Simulation summary

| crystal | symmetry | case | theory | result |
|---|---|---|---|---|
| InAl11O17 | P63/mmc | +2% biaxial strain in the (10-10) plane | DD-PBE0 | computed band gap 6.01 eV |
| In₂Ge₂O₅ | P3̄m1 | - | rev-vdW-DF2 | lowest optical phonon at the zone centre (negative if imaginary) -186.5 cm⁻¹; onset of strong absorption (10 per μm) 1.713 eV; reflectance at 589 nm 29.69 %; refractive index at 589 nm 3.225; extinction coefficient at 589 nm 0.705; refractive index at 193 nm 1.510 |